First-principles data

With effective-mass theory with HSE06 parameters and dopant level, we obtain for +0.52%-strained InP with Cd doping of 1.2×10¹⁵ cm⁻³ an impurity ionization energy of 40.4 meV and an RMS radius of 2.52 nm.

With VASP (PBEsol), we obtain for a crystal of GaAs strained to +0.6% and doped with 2.2×10¹³ germanium atoms per cubic centimeter an impurity ionization energy of 20.5 meV, an RMS radius of 4.52 nm and an impurity freeze-out temperature of 31.8 K.

Calculations on a crystal of InP strained to +0.45% and doped with 1×10¹³ mercury atoms per cubic centimeter with VASP (r2SCAN) yield an impurity ionization energy of 63.9 meV, an RMS radius of 1.78 nm and an impurity freeze-out temperature of 69.2 K.

Calculations on B-doped Si (1×10¹³ cm⁻³) under +0.3% strain with VASP (r2SCAN) yield an impurity ionization energy of 35.9 meV, an RMS radius of 2.97 nm and an impurity freeze-out temperature of 42.7 K.

Calculations on +0.2%-strained GaP with Zn doping of 1×10¹⁵ cm⁻³ with VASP (r2SCAN) yield an impurity ionization energy of 57.9 meV and an RMS radius of 2.09 nm.

With VASP (r2SCAN), we obtain for +0.52%-strained InP with Zn doping of 1.2×10¹⁵ cm⁻³ an impurity ionization energy of 38.9 meV, an RMS radius of 2.60 nm and an impurity freeze-out temperature of 74.9 K.